compound	system	theory	remark	result
bare rutile TiO2(110)	ordered monolayer of the amine C18H39N (R-NH2 → RNH2*, R = octadecyl), 2.61 molecules per nm², 1 per cell	rev-vdW-DF2	this kind of calculation missed its lab check; sensitive to the slab's thickness; such changes were mostly too negative	work function change upon coating (vacuum level shift, no band bending) -1.84 eV
bare Au(111) substrate	ordered monolayer of the alkyne C6H10 (R-C≡CH → RCC* + ½ H2, R = butyl), 4.58 molecules/nm², 1 per cell	BEEF-vdW on rev-vdW-DF2 geometries	this kind of calculation missed its lab check; such changes were mostly too negative; without the herringbone reconstruction	work function difference (coated minus uncoated) -1.99 eV
H–Si(111) (one H on each surface Si)	ordered monolayer of the alkene C8H3F5 (Si-H* + R-CH=CH2 → Si-CH2CH2R*, R = pentafluorophenyl), 3.13 molecules/nm², 2 per cell	BEEF-vdW on rev-vdW-DF2 geometries	this kind of calculation missed its lab check; such changes were mostly too negative	work function change upon coating (vacuum level shift, no band bending) 0.94 eV
clean GaN(10-10) surface	ordered monolayer of the phosphonic acid C11H26NO3P (R-PO(OH)2 → RPO3H* + H*, R = 11-aminoundecyl, H* on a surface anion), 2.43 molecules/nm², 2 per cell	rev-vdW-DF2	this kind of calculation missed its lab check; such changes were mostly too negative; protons moved, so the layer isn't quite the equation's product	work function change upon coating (vacuum level shift, no band bending) 0.51 eV
bare Pt(111) substrate	ordered monolayer of the phosphonic acid C4H11O3P (R-PO(OH)2 → RPO3* + H2, R = butyl), 5 molecules/nm², 1 per cell	rev-vdW-DF2	this kind of calculation missed its lab check; such changes were mostly too negative	work function difference (coated minus uncoated) -1.79 eV
pristine (110) surface of rutile SnO2	ordered monolayer of the phosphonic acid C12H11O3P (R-PO(OH)2 → RPO3H* + H*, R = biphenyl-4-yl, H* on a surface anion), 2.33 molecules/nm², 1 per cell	r2SCAN+rVV10 on rev-vdW-DF2 geometries	this kind of calculation missed its lab check; sensitive to the slab's thickness; such changes were mostly too negative; protons moved, so the layer isn't quite the equation's product; may be far off, as the layer closes the slab's gap	work function change upon coating (vacuum level shift, no band bending) -0.67 eV